Calculated properties

formula	space group	system	functional	remark	result
rhombohedral perovskite lanthanum aluminate	-	Mg(Al)-H(i) associate, defect charge of 0	r2SCAN	such values missed their lab check, which had only other elements	initial-state chemical shift of the lanthanum 3d binding energy for one atom 2.8 Å from the centre of the defect, referenced to the perfect lattice -0.06 eV; initial-state chemical shift of the lanthanum 3d binding energy for one atom 2.9 Å from the centre of the defect, referenced to the perfect lattice -0.08 eV; initial-state chemical shift of the aluminum 2p binding energy for one atom 3.2 Å from the centre of the defect, referenced to the perfect lattice 0.08 eV; initial-state chemical shift of the lanthanum 3d binding energy for one atom 3.2 Å from the centre of the defect, referenced to the perfect lattice 0.16 eV; initial-state chemical shift of the lanthanum 3d binding energy for one atom 3.9 Å from the centre of the defect, referenced to the perfect lattice -0.01 eV; initial-state chemical shift of the lanthanum 3d binding energy for one atom 4.0 Å from the centre of the defect, referenced to the perfect lattice 0.01 eV
hexagonal La2O3	P-3m1	Ge on La's site next to Ge on La's site, charge 0	r2SCAN	such values missed their lab check, which had only other elements	La 3d ΔBE (initial state, defective minus perfect crystal, 2-atom average at 3.3 Å from the defect center) 0.15 eV; initial-state chemical shift of the lanthanum 3d binding energy for one atom 5.0 Å from the centre of the defect, referenced to the perfect lattice 0.15 eV